{"formula": "diamond cubic Si", "sg": "Fd-3m", "case": "substitutional Zn impurity (Zn_Si), q = 0, S = 1, approx. C3v", "xc": "PBEsol on HSE06 geometries", "remark": "the ground state is unsure; sensitive to the k-mesh", "total silicon spin population [electrons]": 1.83, "total zinc spin population [electrons]": 0.17}